1. gaseous TaCp(CO)4: ωB97X-D3(BJ) dipole moment μ 4.14 D
2. 4H-SiC(0001):H (1 H per top Si), etch step (*C)3Si• + HCl(g) → (*C)3SiCl + H(g) (the dangling bond taking Cl from HCl), 0.98 nm² cell: transition-state theory on r2SCAN+rVV10 (remark: this method missed its lab check on barriers; on the hexagonally stacked one of this polytype's two terraces; semilocal DFT tends to lower or remove radicals' barriers) log10 of the reaction rate per free site in s⁻¹ from the gas phase at 1 Torr and 25 °C 0.9, log10 of the reaction rate per free site in s⁻¹ from the gas phase at 1 Torr and 250 °C 1.9, log10 of the reaction rate per free site in s⁻¹ from the gas phase at 1 Torr and 600 °C 2.6, log10 k (k in s⁻¹, reaction from the adsorbed state, 25 °C) 7.7